Calculated properties

1. hcp rhenium [P63/mmc, no. 194]: DFT (r2SCAN) electronic DOS in a window of about ±0.2 eV centered on the Fermi energy 0.741 states/eV per atom